Calculated properties

Formula & Case & Method & Remark & ¹¹⁵In quadrupolar coupling constant C_Q [MHz] \\
\hline
amorphous indium gallium oxide with an atomic In:Ga ratio of 2:1 & In atom (bonded to 6 O at 2.11 to 2.26 Å), defect-free, melt-quenched sample 8 & r2SCAN with semicore states & such values missed their lab check, which had only other elements; a learned potential made the glass & 130 \\